Computed values

Formula; Space group; System; Method; Calculated largest spacing between adjacent energy levels near the Fermi level [eV]
BaSn2O3; #5; neutral vacant Ba site (Va_Ba) (4-fold site), 36-atom cell; DD-r2SCANH+SOC; 2.004